Calculated properties

Crystal	Theory	Remark	Result
crystalline NbPd on an amorphous ZrO2 substrate, with 2 O/nm² at the interface	r2SCAN with HSE06 band edges	a learned potential made the glass; doubtful	p-type Schottky barrier 3.793 eV
crystalline Tc3Ag on an amorphous Al2O3 substrate, with 4.5 O/nm² at the interface	r2SCAN with HSE06 band edges	a learned potential made the glass; doubtful	p-type Schottky barrier 3.606 eV
largely disordered Zn3Zr on an amorphous Al2O3 substrate, with 4.5 O/nm² at the interface	r2SCAN with HSE06 band edges	a learned potential made the glass; doubtful	p-type Schottky barrier 4.464 eV
crystalline PtTa on amorphous Al2O3 with 2 O/nm² between them	r2SCAN with HSE06 band edges	a learned potential made the glass; doubtful	p-type Schottky barrier 4.097 eV
amorphous Al0.6La0.4O1.5 on 4H-SiC	r2SCAN with hybrid band edges	a learned potential made the glass	valence band offset (barrier for holes) 2.179 eV
crystalline Nb3W on amorphous Al2O3	r2SCAN with HSE06 band edges	a learned potential made the glass; doubtful	p-type Schottky barrier 4.39 eV
CoTl on amorphous ZrO2	r2SCAN with HSE06 band edges	a learned potential made the glass; doubtful	p-type Schottky barrier 3.847 eV
amorphous Ti0.7Sc0.3O1.85 on a GaN substrate	r2SCAN with hybrid band edges	a learned potential made the glass	valence band offset (barrier for holes) 0.907 eV
largely disordered PdZr on an amorphous ZrO2 substrate, with 7 O/nm² at the interface	r2SCAN with HSE06 band edges	a learned potential made the glass; doubtful	p-type Schottky barrier 4.172 eV
IrMn on an amorphous SiO2 substrate	r2SCAN with HSE06 band edges	a learned potential made the glass; doubtful	p-type Schottky barrier 4.588 eV
Os3Zn on an amorphous Al2O3 substrate	r2SCAN with HSE06 band edges	a learned potential made the glass; doubtful	p-type Schottky barrier 4.056 eV
Al3Cd on an amorphous HfO2 substrate	r2SCAN with HSE06 band edges	a learned potential made the glass; doubtful	p-type Schottky barrier 4.411 eV
amorphous Si0.7Ti0.3O1.22N0.52 on a GaN substrate	r2SCAN with hybrid band edges	a learned potential made the glass	valence band offset (barrier for holes) 0.052 eV
Fe on amorphous HfO2	r2SCAN with HSE06 band edges	a learned potential made the glass; doubtful	p-type Schottky barrier 3.716 eV
amorphous AlTaO4 on a 4H-SiC substrate	r2SCAN with hybrid band edges	a learned potential made the glass	valence band offset (barrier for holes) 2.711 eV
Ta3Sc on an amorphous SiO2 substrate	r2SCAN with HSE06 band edges	a learned potential made the glass; doubtful	p-type Schottky barrier 5.61 eV
crystalline Ir3Be on an amorphous HfO2 substrate, with 7 O/nm² at the interface	r2SCAN with HSE06 band edges	a learned potential made the glass; doubtful	p-type Schottky barrier 2.431 eV
Fe3Rh on an amorphous ZrO2 substrate	r2SCAN with HSE06 band edges	a learned potential made the glass; doubtful	p-type Schottky barrier 3.51 eV
NiPt on an amorphous Al2O3 substrate	r2SCAN with HSE06 band edges	a learned potential made the glass; doubtful	p-type Schottky barrier 3.248 eV
MgNb on amorphous Al2O3	r2SCAN with HSE06 band edges	a learned potential made the glass; doubtful	p-type Schottky barrier 5.009 eV
crystalline Sc3Hf on amorphous HfO2 with 7 O/nm² between them	r2SCAN with HSE06 band edges	a learned potential made the glass; doubtful	p-type Schottky barrier 4.558 eV
crystalline Cu3Ru on amorphous Al2O3 with 4.5 O/nm² between them	r2SCAN with HSE06 band edges	a learned potential made the glass; doubtful	p-type Schottky barrier 2.541 eV
Zr3Ga on an amorphous SiO2 substrate	r2SCAN with HSE06 band edges	a learned potential made the glass; doubtful	p-type Schottky barrier 5.436 eV
crystalline MoN on an amorphous HfO2 substrate, with 7 O/nm² at the interface	r2SCAN with HSE06 band edges	a learned potential made the glass; doubtful	p-type Schottky barrier 2.68 eV